- polar orthorhombic (Pca21) ZrO2 with Mo on 12.5% of the cation sites and compensating vacancies on 6.25% of the cation sites, stress-free, one quasi-random Zr26Mo4O64 cell: r2SCAN+rVV10 average Bader charge of Mo 2.82 e, average Bader charge of Zr 2.69 e, average Bader charge of O -1.27 e